First-principles data

PBEsol+DMFT at 600 K with a fixed double counting predicts that Co3Ga2Sn2 in Immm has a magnetic ions' share of the states at the poorer edge of the gap by DMFT, taken as 0 if there is no gap or a wide band sets it of 0.00 %.